Task: estimate the rev-vdW-DF2 result for CHCO* dissociation into CH* and CO* on Mo(111).
Answer: transition-state C–C bond length for the bond being broken 2.08 Å, abs(ν_imag) at the TS, rigid slab 200 cm-1, q_Bader(ads) at the TS -1.86 e and zero-point energy correction to the forward activation energy -0.06 eV

Q: What does rev-vdW-DF2 give for CHCNH* dissociation into CNH* and CH* on Rh(111)?
A: The transition-state C–C bond length for the bond being broken is 1.87 Å, the abs(ν_imag) at the TS, rigid slab is 136 cm-1, the q_Bader(ads) at the TS is -0.52 e and the zero-point energy correction to the forward activation energy is -0.07 eV.